Calculated properties

[PET-OMat-S (machine-learned potential)] Hf4Si4P2ICl (No. 107): E_form = -0.70 eV atom⁻¹
[DFT-r2SCAN] AlScB2N4 (No. 6) (remark: doubtful: it includes the strain energy of another functional's geometry): E_form = -1.09 eV atom⁻¹